DFT results

low-density non-crystalline InGaZnO4 (mass density 5.53 g/cm³), O atom (neighbours Ga at 1.90 Å (which has 4 O), Ga at 1.94 Å (5 O), Zn at 2.12 Å (5 O), In at 2.17 Å (6 O)), quenched structure 5, no defects / r²SCAN ΔSCF (remark: not checked against measurements; a learned potential made the glass) / O 1s core-level binding energy shift relative to the O average in the defect-free film: 0.09 eV